First-principles data

* IrPt<sub>2</sub>PdSi<sub>4</sub> in Pm, No. 6, +2% biaxial strain in the (010) plane: r²SCAN lattice constant a 5.618 Å, lattice constant b 3.476 Å, lattice constant c 6.146 Å, density 11.08 g/cm³, mean distance to the nearest neighbour 2.426 Å, shortest distance from Pt to its first shell of neighbours 2.424 Å
* PtSi (platinum monosilicide) in P6<sub>3</sub>/mmc, No. 194, on the lattice of PtGe: r²SCAN density of states within about 0.2 eV of the Fermi level 0.354 states/eV per atom, mean Fermi velocity 9.062 10⁵ m/s, shear modulus (Hill average) 53.23 GPa, Young's modulus (Hill average) 140.7 GPa, elastic constant C11 188.2 GPa, elastic constant C12 108.0 GPa
* Hf<sub>4</sub>NbS<sub>8</sub>Te<sub>2</sub> in P3m1, No. 156: r²SCAN+rVV10 lattice constant a 3.637 Å, lattice constant c 30.55 Å, density 6.258 g/cm³, mean distance to the nearest neighbour 2.572 Å, shortest distance from Te to its first shell of neighbours 2.826 Å, longest distance from Te to its first shell of neighbours 2.865 Å
* BeSn<sub>2</sub>ZnTe<sub>4</sub> in C2/m, No. 12, -3% biaxial strain in the (001) plane: MACE-MPA-0 (machine-learned potential) volume 25.9 Å³/atom
* CuTlTe2 in I-42d: GGA-PBEsol density of states within about 0.2 eV of the Fermi level 0.125 states/eV per atom
* BaAgBiTe<sub>3</sub> in P2<sub>1</sub>/m, No. 11: ωB97X calculated smallest direct gap 5.605 eV
* Zr<sub>2</sub>TiBi in Cmcm, No. 63: PET-MAD-S 1.6 (machine-learned potential) (remark: doubtful: it relaxed to a cell whose proportions differ from the given one's by over 8%) bulk modulus 80 GPa
* epsilon1-Cu3Ge in Pmmn, -1% biaxial strain in the (001) plane: PET-MAD-S 1.6 (machine-learned potential) volume 12.2 Å³/atom
* Cu6BiSbSe8 in Amm2, +1.2% biaxial strain in the (001) plane: r²SCAN longest distance from Sb to its first shell of neighbours 2.697 Å, strain normal to the (001) plane -1.799 %
* C<sub>5</sub>H<sub>12</sub>Cl<sub>2</sub>N<sub>4</sub>OZn in P-1, No. 2: DFT-LDA electron effective mass 2.86 m_e
* Ti<sub>2</sub>HfMoC<sub>4</sub> in C2/m, No. 12, +0.75% biaxial strain in the (001) plane: CHGNet 0.3.0 (machine-learned potential) volume 10.8 Å³/atom
* BaAuP in I-4m2, No. 119, on the lattice of SrAuP: AM05+U+SOC density of states within about 0.2 eV of the Fermi level 0.163 states/eV per atom
* Cs<sub>2</sub>MnF<sub>4</sub> (cesium tetrafluoromanganate(II)) in I4/mmm, No. 139: DFT-LDA calculated band gap 2.31 eV
* La2Zr2O7 in C2/m, +3% biaxial strain in the (001) plane: GGA-PBEsol electron effective mass 0.54 m_e
* InGa4Sb5 in Imm2: evGW0@r²SCAN calculated smallest direct gap 0.811 eV
* B6As5Sb in Cm, on the lattice of B6P5Sb: HSE calculated smallest direct gap 1.571 eV
* Fe<sub>2</sub>Ir in C2/m, No. 12: optB88-vdW density of states within about 0.2 eV of the Fermi level 1.152 states/eV per atom, spin polarisation near the Fermi level 1.55 %, largest spin moment on one atom 2.252 μB
* TiMoGe2Si2 in F222: DFT-LDA density of states within about 0.2 eV of the Fermi level 0.415 states/eV per atom
* Li2UTe3 in C2/m, no. 12: GGA-PBEsol magnetic moment 0.33 μB/atom
* KHF<sub>2</sub> (potassium acid fluoride) in P6<sub>3</sub>/mmc, No. 194, on the lattice of TlHF2: TASK electron effective mass 0.73 m_e
* Te<sub>2</sub>Se in R3m, No. 160, -2.4% biaxial strain in the (0001) plane: HSE06+D3 lattice constant a 3.939 Å, lattice constant c 19.91 Å, density 6.221 g/cm³, mean distance to the nearest neighbour 2.850 Å, shortest distance from Te to its first shell of neighbours 2.795 Å, longest distance from Te to its first shell of neighbours 2.959 Å
* PtN<sub>2</sub> (platinum dinitride) in Pa-3, No. 205, +0.5% uniaxial strain along [001]: GGA-PBEsol (remark: doubtful) hole mass (harmonic mean over directions) 0.266 m_e
* HfAlS2 in R-3m: DFT-LDA (remark: doubtful) mean Fermi velocity 5.620 10⁵ m/s
* CaV<sub>2</sub>O<sub>6</sub> (calcium metavanadate) in C2/m, No. 12, -1.5% uniaxial strain along [010]: revTPSS calculated band gap 2.95 eV
* Fe<sub>4</sub>IrRhSi<sub>2</sub> in P-4m2, No. 115: HSE (remark: doubtful: it includes the strain energy of another functional's geometry) formation energy -0.44 eV/atom
* Sc<sub>2</sub>Zn in I4/mmm, No. 139: MACE-MPA-0 (machine-learned potential) elastic constant C44 52.74 GPa, Poisson's ratio (Hill average) 0.258, longitudinal speed of sound in a polycrystal 4.688 km/s, transverse speed of sound in a polycrystal 2.678 km/s, elastic Debye temperature 321.0 K
* Ga7N3As3Sb in Imm2, +2% uniaxial strain along [100]: SOGGA11 energy relative to the unstrained cell 1.289 meV/atom, uniaxial stress, positive in tension 1.819 GPa
* FeNiAs in P-62m, No. 189, spins parallel: optB86b-vdW density of states within about 0.2 eV of the Fermi level 0.849 states/eV per atom, spin polarisation near the Fermi level -57.65 %, largest spin moment on one atom 1.549 μB
* CuAgCdSiSe2Te2 in P1: GGA-PBEsol formation energy -0.22 eV/atom
* Co3NiGe4 in C2/m: GGA-PBEsol volume 12.9 Å³/atom
* ZrCoGe in Pnma, No. 62: r²SCAN density of states within about 0.4 eV of the Fermi level 0.667 states/eV per atom
* CClN in Imm2, No. 44: HSE03 electron effective mass 1.06 m_e